First-principles data

Calculations on NiCdF6 (R-3) (uniaxially strained by +1% along [0001]) with MN12-SX yield a calculated Eg (direct) of 4.361 eV. Calculations on C6H10O6 (C2) (at 2 GPa) with ωB97X yield a calculated Eg (direct) of 11.52 eV. With DFT-LDA, we obtain for SiTe (Cm) a calculated Eg (direct) of 0.302 eV. Calculations on GaAl2As3 (P3m1) with r2SCAN meta-GGA yield a calculated Eg (direct) of 1.629 eV.